Computed values

BaSrZrTiO6 (space group F-43m)
functional: DFT (PBEsol)
static dielectric constant κ: 170

CsNaCuP (space group P2_1/m)
functional: DFT (PBEsol)
remark: doubtful
static dielectric constant κ: 13